First-principles data

Calculations on cubic BAs (110) on top of monoclinic ZrSe3 (001) with r2SCAN+rVV10 yield a work of separation W_sep of 0.27 J/m^2, a shortest interatomic distance across the interface of 3.48 angstrom and a dipole potential step across the interface of -0.05 eV. Calculations on a-Al2O3 with a CrMn overlayer with r²SCAN (remark: a learned potential made the glass) yield an electrode work function (WF) after interface cleavage of 4.042 eV and a work of separation with slabs frozen at the interface geometry of 2.630 J/m^2. With r2SCAN+rVV10, we obtain for Pnma LaYO3(001) on Im-3m Mo(110) (remark: this method missed its lab check) a film electronic permittivity (out-of-plane) of 4.39. With r2SCAN+rVV10 with HSE06 band edges, we obtain for a film of cubic TiRu (110) on rhombohedral ZnPdF6 (01-12) (remark: this method failed a lab check: a barrier's change between two metals on one substrate) an electron barrier height of 0.77 eV and a hole barrier height of 3.14 eV. Calculations on Sc5Si3 on Si(111), with segregated Sb with r2SCAN with HSE06 band edges (remark: this method failed its lab check) yield an electron barrier height of 0.26 eV and a hole barrier height of 0.86 eV. With r2SCAN+rVV10, we obtain for cubic LuRh2 (111) on top of cubic CdTe (110) (remark: this method failed a lab check: work of separation) a work of separation W_sep of 1.82 J/m^2. With r²SCAN, we obtain for the NiAs/Ga2AsP (001) interface an interfacial energy of 1.04 J/m^2. With r2SCAN+rVV10 with HSE06 band edges, we obtain for rhombohedral MoS2 (0001) covered by defect chalcopyrite ZnAl2Se4 (100) a VBM of ZnAl2Se4 relative to MoS2 of -1.65 eV and a CBM of ZnAl2Se4 relative to MoS2 of 0.17 eV. Calculations on P-6m2 WN(0001) on R-3 BaSnF6(11-20) with r2SCAN+rVV10 with HSE06 band edges (remark: this method failed a lab check: a barrier's change between two metals on one substrate) yield an electron barrier height of 0.64 eV and a hole barrier height of 7.11 eV. Calculations on Zn0.6875Mg0.3125Se/AlAs on GaAs(110) with HSE06 + SOC (remark: this method failed a lab check: barrier for electrons) yield a CBM of AlAs relative to Zn0.6875Mg0.3125Se of 0.127 eV. With r²SCAN, we obtain for C49-TiSi2 on SiGe(001) an interfacial energy of 1.55 J/m^2. With r2SCAN with HSE06 band edges, we obtain for the Pt3Te4/Ge (111) interface (remark: this method failed its lab check) an electron barrier height of 0.77 eV and a hole barrier height of -0.12 eV.